Simulation summary

## rhombohedral MgBiO3 (R3, No. 146)
r²SCAN results
vibrational Helmholtz free energy at 50 K: 58 meV per atom
vibrational Helmholtz free energy at 100 K: 57 meV per atom
vibrational Helmholtz free energy at 200 K: 47 meV per atom
vibrational Helmholtz free energy at 298 K: 28 meV per atom
vibrational Helmholtz free energy at 600 K: -65 meV per atom
vibrational Helmholtz free energy at 1000 K: -245 meV per atom

## orthorhombic GaLaCaO4 (Pnma, No. 62)
r²SCAN results
vibrational Helmholtz free energy at 50 K: 58 meV per atom
vibrational Helmholtz free energy at 100 K: 57 meV per atom
vibrational Helmholtz free energy at 200 K: 46 meV per atom
vibrational Helmholtz free energy at 298 K: 28 meV per atom
vibrational Helmholtz free energy at 600 K: -66 meV per atom
vibrational Helmholtz free energy at 1000 K: -247 meV per atom

## rhombohedral YBr3 (R-3, No. 148)
r2SCAN+rVV10 results
vibrational Helmholtz free energy at 50 K: 19 meV per atom
vibrational Helmholtz free energy at 100 K: 11 meV per atom
vibrational Helmholtz free energy at 200 K: -18 meV per atom
vibrational Helmholtz free energy at 298 K: -60 meV per atom
vibrational Helmholtz free energy at 600 K: -230 meV per atom
vibrational Helmholtz free energy at 1000 K: -517 meV per atom

## rhombohedral Ca3Si9B36C (R3m, No. 160)
r²SCAN results
vibrational Helmholtz free energy at 50 K: 114 meV per atom
vibrational Helmholtz free energy at 100 K: 113 meV per atom
vibrational Helmholtz free energy at 200 K: 111 meV per atom
vibrational Helmholtz free energy at 298 K: 104 meV per atom
vibrational Helmholtz free energy at 600 K: 58 meV per atom
vibrational Helmholtz free energy at 1000 K: -52 meV per atom

## orthorhombic Ba2Sb2O7 (Imma, No. 74)
r²SCAN results
vibrational Helmholtz free energy at 50 K: 60 meV per atom
vibrational Helmholtz free energy at 100 K: 58 meV per atom
vibrational Helmholtz free energy at 200 K: 47 meV per atom
vibrational Helmholtz free energy at 298 K: 28 meV per atom
vibrational Helmholtz free energy at 600 K: -68 meV per atom
vibrational Helmholtz free energy at 1000 K: -251 meV per atom

## tetragonal Zn2Rh4TiMg (P4/mmm, No. 123)
r²SCAN results
vibrational Helmholtz free energy at 50 K: 34 meV per atom
vibrational Helmholtz free energy at 100 K: 32 meV per atom
vibrational Helmholtz free energy at 200 K: 15 meV per atom
vibrational Helmholtz free energy at 298 K: -11 meV per atom
vibrational Helmholtz free energy at 600 K: -135 meV per atom
vibrational Helmholtz free energy at 1000 K: -359 meV per atom

## cubic Cu3AsS4 (P-43m, No. 215)
r²SCAN results
vibrational Helmholtz free energy at 50 K: 35 meV per atom
vibrational Helmholtz free energy at 100 K: 32 meV per atom
vibrational Helmholtz free energy at 200 K: 14 meV per atom
vibrational Helmholtz free energy at 298 K: -14 meV per atom
vibrational Helmholtz free energy at 600 K: -141 meV per atom
vibrational Helmholtz free energy at 1000 K: -369 meV per atom

## KNaSe (Pnma)
r2SCAN+rVV10 results
vibrational Helmholtz free energy at 50 K: 23 meV per atom
vibrational Helmholtz free energy at 100 K: 18 meV per atom
vibrational Helmholtz free energy at 200 K: -7 meV per atom
vibrational Helmholtz free energy at 298 K: -42 meV per atom
vibrational Helmholtz free energy at 600 K: -195 meV per atom
vibrational Helmholtz free energy at 1000 K: -459 meV per atom

## rhombohedral Sr2NBr (R-3m, No. 166)
r²SCAN results
vibrational Helmholtz free energy at 50 K: 30 meV per atom
vibrational Helmholtz free energy at 100 K: 26 meV per atom
vibrational Helmholtz free energy at 200 K: 5 meV per atom
vibrational Helmholtz free energy at 298 K: -26 meV per atom
vibrational Helmholtz free energy at 600 K: -166 meV per atom
vibrational Helmholtz free energy at 1000 K: -409 meV per atom

## cubic RhNaRb2F6 (Fm-3m, No. 225)
r²SCAN results
vibrational Helmholtz free energy at 50 K: 43 meV per atom
vibrational Helmholtz free energy at 100 K: 39 meV per atom
vibrational Helmholtz free energy at 200 K: 23 meV per atom
vibrational Helmholtz free energy at 298 K: -3 meV per atom
vibrational Helmholtz free energy at 600 K: -123 meV per atom
vibrational Helmholtz free energy at 1000 K: -341 meV per atom

## monoclinic PtCu4O5 (P2/m, No. 10)
r²SCAN results
vibrational Helmholtz free energy at 50 K: 62 meV per atom
vibrational Helmholtz free energy at 100 K: 61 meV per atom
vibrational Helmholtz free energy at 200 K: 51 meV per atom
vibrational Helmholtz free energy at 298 K: 33 meV per atom
vibrational Helmholtz free energy at 600 K: -57 meV per atom
vibrational Helmholtz free energy at 1000 K: -233 meV per atom

## triclinic Nd2As4O9 (P-1, No. 2)
r²SCAN results
vibrational Helmholtz free energy at 50 K: 61 meV per atom
vibrational Helmholtz free energy at 100 K: 59 meV per atom
vibrational Helmholtz free energy at 200 K: 47 meV per atom
vibrational Helmholtz free energy at 298 K: 26 meV per atom
vibrational Helmholtz free energy at 600 K: -72 meV per atom
vibrational Helmholtz free energy at 1000 K: -259 meV per atom